Calculated properties

crystal  symmetry  case  theory  remark  result
PdAuSnSb  -  (11-20) film, about 8 Å thick, with In for the outermost Sn  HSE06  -  WF 4.5 eV
orthorhombic VFe₂Sn₃  Cmmm, #65  -  r2SCAN  -  near-Fermi-level density of states (DOS, window half-width ≈ 0.4 eV) 0.580 states/eV per atom; spin polarization ratio near the Fermi energy 2.12 %; maximum local spin moment 2.600 Bohr magnetons
kesterite-type MgCu₂SnSe₄  -  bismuth on the tin site, 1/4 substitution  SG4  doubtful: it includes the strain energy of another functional's geometry  substitution energy E_sub 0.9 eV
tetragonal Cs₂AuMnBr₆  I4/mmm, #139  -  LDA  -  maximum local spin moment 3.788 Bohr magnetons
cubic Sn₆SiO₈  F4̄3m, #216  rhenium on the tin site, 8.33% Re-doped  HSE06  -  theoretical maximum gap around the Fermi energy 0.753 eV; theoretical highest occupied to lowest unoccupied eigenvalue gap 0.753 eV; cell spin magnetic moment 1 Bohr magnetons; maximum local spin moment 0.957 Bohr magnetons
orthorhombic BaSrNiH₄  Cmcm, #63  -  PBE0  doubtful: it includes the strain energy of another functional's geometry  E_mix (ref. Sr₂NiH₄ and Ba₂NiH₄, both I4/mmm) 7.020 meV/atom
monoclinic Eu₂SiS₄  P2₁/m, #11  lutetium on the europium site (site 2 of 2), 12.5% Lu-doped  PBEsol  -  length of lattice vector a 6.418 angstrom; lattice parameter b 6.370 angstrom; cell parameter along the c axis 7.736 angstrom; average bond length at the dopant site (6 nearest neighbors) 2.838 angstrom; change in average atomic volume -3.316 %
tetragonal Ca₂MgAu₄Ga₃  P4̄m2, #115  copper on the gold site (site 1 of 3), 1/16 substitution  r2SCAN  -  near-Fermi-level density of states (DOS, window half-width ≈ 0.4 eV) 0.440 states/eV per atom